{"formula": "low-density amorphous InGaZnO4 (4.75 g/cm³)", "case": "In atom (bonded to 5 O; to 6 O without the defect; 2.62 Å from the defect) at an O vacancy holding two H (charge +2; as one H on metal and a hydroxyl; the missing O was bonded to 2 In, 1 Ga and 1 Zn; nearest metals Zn at 2.0 Å, Ga at 2.1 Å, In at 2.6 Å, In at 2.7 Å and Ga at 3.3 Å)", "xc": "r²SCAN", "remark": "not checked against measurements; a learned potential made the glass; without the cell's charged background, about 0.2 eV higher per unit of positive charge; with the core hole its sign may differ", "initial-state indium 1s core-electron binding energy minus its mean value in the film without defects [eV]": 0.27, "ΔE_B(In 1s, initial state) with respect to the same site in the defect-free cell [eV]": 0.47}